Calculations on a free-standing (0001) film of 7 cation layers cut from α (corundum, R-3c) Al2O3 (indexed on a 4.8 × 4.8 × 13.0 Å cell, 2×2 cell, bare, doped with 2 N for O and 1 O vacancy per 78 Å² cell, dopants in the outermost cation layer) with PBEsol on r²SCAN+rVV10 geometries (remark: the same calculation in r2SCAN+rVV10 missed its lab check) yield an energy of segregation from the center of the slab (negative if exothermic) of -0.513 eV per N.

With HSE06 ΔSCF on r²SCAN+rVV10 geometries, we obtain for a C atom (bonded to 3 H and In; one of 2 alike) of intact adsorbed InMe3 on fluorinated monoclinic HfO2(-111) surface (18.3 F/nm²) (adsorption density 0.76 nm⁻²) (remark: its lab check passed, but had no case like this; the surface is metastable, as it has a lower form; partly dissociated, with a bond stretched by over 18%; at best metastable, as a reacted form is lower; a bond of the surface opens) a C 1s BE (vs. E_vac of the adsorbate-free surface, one-point calibration to experiment) of 290.56 eV.

With RPBE, we obtain for the Bi-Si pair (Bi_Ge–Si_Ge) in germanium (Ge) (at the measured lattice, charge +1, C3v symmetry, local vibrational mode: the highest of 2, 2-fold degenerate) a vibrational wavenumber in the harmonic approximation using a cell with 64 sites and a single k point of 401 cm-1.

Calculations on the band of the Si-Cl stretch of Cl bonded to Si (the higher in wavenumber of 2 such; one mode per cell) on Si(100)-(2×1):Cl with one Cl bonded to each Si of every dimer (1.2 nm² supercell) with rev-vdW-DF2 (remark: not checked against measurements) yield an IR intensity per cell with the field normal to the surface of 92 km/mol.

Calculations on a surface N atom (bonded to 3 Si; 2.0 Å below the adsorbate-free surface's top heavy atom) beside reacted acetic acid (split into C2H3O2 (on Si) and H (on N)) on clean β-Si3N4(10-10) slab (adsorption density 0.76 nm⁻²) with HSE06 ΔSCF on r²SCAN+rVV10 geometries (remark: its lab check passed, but had no case like this; other products may be lower) yield a N 1s BE (vs. E_vac of the adsorbate-free surface, one-point calibration to experiment) of 403.20 eV and a ΔE_B(N 1s) relative to the substrate line of -0.39 eV.

Calculations on the Si-vacancy pair (Si_Al–v_N) in aluminum nitride (AlN) (charge state -1, total spin 1/2, point group approx. Cs) with PBEsol on HSE06 geometries yield a total net spin on aluminum atoms of 0.62 electrons, a total net spin on nitrogen atoms of 0.30 electrons and a total net spin on silicon atoms of 0.08 electrons.

Calculations on Co at the Ti position (Co_Ti) in anatase (titanium dioxide) (μ_i = μ_i(pure element) for every species) with r²SCAN with HSE06 band edges (remark: not checked against measurements) yield a ΔH_f (E_F = E_VBM + E_g/2) of 7.72 eV and a favored charge state for the Fermi level at the gap center of -1 e.

With RPBE//rev-vdW-DF2, we obtain for the reaction Hf(CH3)2(NH3)Cp2* → Hf(CH3)2Cp2* + NH3* on Hf/N-terminated HfN(100) (remark: an adsorbate's ring lies on the surface, and has nearly left its metal; no saddle was found on the path) a proposed-path barrier height above the adsorbed initial state of 0.23 eV.

Calculations on Fe on Ga's site next to Li on Ga's site in wurtzite GaN in P63mc (charge 0, spin 5/2, about C1 symmetry, nucleus: Ga with 4 N at 1.93 to 1.96 Å, 3.2 Å from the atom with the most spin) with HSE06 (remark: the ground state is unsure; may be spin-contaminated) yield a ⁶⁹Ga quadrupole coupling constant of 12.2 MHz, an EFG asymmetry (V_xx − V_yy)/V_zz of 0.35, a local spin population from Voronoi analysis of 0.018 electrons, a s-orbital spin population in the atom's PAW sphere of 0.006 electrons, a p-orbital spin population in the atom's PAW sphere of 0.017 electrons and an integrated d spin density inside the atomic PAW sphere of -0.001 electrons.

Calculations on the reaction Ru(CH2CHCHCH2)(PhEt)* → Ru(CH2CHCHCH)(PhEt)* + H* on Ru(10-15) precovered with 5.9 CO per nm² (1.69 nm² cell, PhEt: ethylbenzene) with RPBE//rev-vdW-DF2 (remark: any barrier to entering the layer is left out) yield a saddle-point energy with respect to the gaseous reactant of 0.73 eV.

With r²SCAN+rVV10, we obtain for an AbbA BcA-stacked parallel CdCl2-on-GaSe heterobilayer (stacking listed bottom to top, anions in uppercase, layers strained to a common in-plane lattice constant) (remark: not checked against measurements) an energy of the top of the valence band measured from the vacuum level on the upper side, at 0.21 of the distance from Γ to K of -5.964 eV, a layer-projected weight of the valence band maximum (VBM) on layer 1 from the bottom of 97 %, a layer-projected weight of the valence band maximum (VBM) on layer 2 from the bottom of 3 %, a vacuum-aligned CBM at the Gamma point (top-side vacuum reference) of -3.760 eV, a wavefunction weight on layer 1 from the bottom at the conduction band edge E_c of 53 % and a wavefunction weight on layer 2 from the bottom at the conduction band edge E_c of 47 %.

Calculations on a Cl atom (bonded to 2 La of the surface) of reacted SiHCl3 (split into Cl2HSi (on La and O) and Cl (on La)) on unfunctionalized (0001) face of hexagonal La2O3 (adsorption density 0.83 nm⁻²) with r²SCAN+rVV10 (remark: other products may be lower) yield a minimum adsorbate–substrate bond length d(Cl–La) of 2.97 Å, a length of the longest bond from chlorine to surface lanthanum of 3.00 Å and a vertical distance above the highest heavy atom of the adsorbate-free surface of 1.7 Å.

Calculations on scission of a ring bond in cyclo[CCCCHCHCH]*, yielding CCHCHCHCC*, on Rh(100) with harmonic transition-state theory on optB88-vdW//rev-vdW-DF2 (remark: the same calculation in rev-vdW-DF2 missed its lab check on barriers) yield a log10 of the rate constant of the forward reaction in s⁻¹ at 200 °C of 5.2, a log10 of the rate constant of the forward reaction in s⁻¹ at 300 °C of 6.6, a log10 of the rate constant of the forward reaction in s⁻¹ at 400 °C of 7.6 and a log10 of the reverse rate constant in s⁻¹ at 300 °C of -5.7.

With TASK on r²SCAN geometries, we obtain for AlP (F-43m) with Ge on 3.12% of the Al sites (7.6×10²⁰ cm⁻³) (periodic array of neutral dopants, at the undoped r2SCAN lattice, no spin-orbit coupling) (remark: not checked against measurements) a calculated band gap of the pristine host of 2.492 eV.

Calculations on the S-vacancy pair (S_O–v_Zn) in zinc oxide (ZnO) (charge +1, spin 1/2, about C1 symmetry, nucleus: Zn with 4 O at 1.94 to 1.98 Å, 3.57 Å from the atom with the most spin) with r²SCAN on HSE06 geometries (remark: the isotropic part lacks core polarization) yield an a_iso(⁶⁷Zn) of -6.89 MHz and a b(⁶⁷Zn) (hyperfine convention A∥ = a + 2b) of 1.16 MHz.

Calculations on Zn2SnO4 (P4122) containing 7.7×10²⁰ cm⁻³ substitutional Ce on Zn sites (3.12% site fraction) (ordered neutral dopants, site CN = 4 (O neighbors), undoped-host lattice (r2SCAN), w/o SOC) with r²SCAN (remark: not checked against measurements; the relaxation didn't fully converge) yield a mean energy of the second-lowest majority-spin Ce f level in the conduction band (above the valence band edge) of 3.88 eV, a bottom of the second-lowest majority-spin Ce f level in the conduction band (above the valence band edge) of 3.64 eV, a top of the second-lowest majority-spin Ce f level in the conduction band (above the valence band edge) of 3.98 eV, a filling of the second-lowest majority-spin Ce f level in the conduction band of 0.0 % and a share on Ce of the second-lowest majority-spin Ce f level in the conduction band of 91 %.